LAK on r2SCAN geometries predicts that an In atom (neighbours O at 2.08, 2.12, 2.22 and 2.55 Å; H at 1.73 Å; nearest metal Zn at 3.09 Å; 1.73 Å from the defect) at an O vacancy holding two H (charge 0; as two H on metals; the missing O was bonded to 1 In, 1 Ga and 1 Zn; nearest metals Zn at 2.1 Å, In at 2.1 Å, Zn at 2.7 Å, Ga at 3.0 Å and Ga at 3.1 Å) in amorphous InGaZnO4 (cooled at 3 K/ps) (remark: such values missed their lab check, which had only other elements; a learned potential made the glass) has a C_Q(¹¹⁵In) of 320 MHz and a quadrupole asymmetry parameter η of 0.62.